Computed values

| Compound | Symmetry | Method | Calculated density [g/cc] | ⟨dNN⟩ [Å] | Lattice parameter a [Å] | Lattice parameter c [Å] | Ru-site bond distance averaged over the first neighbor shell [Å] |
|---|---|---|---|---|---|---|---|
| Ge4HfRu6 | P-6m2, #187 | r2SCAN | 10.81 | 2.495 | 7.084 | 3.801 | 2.638 |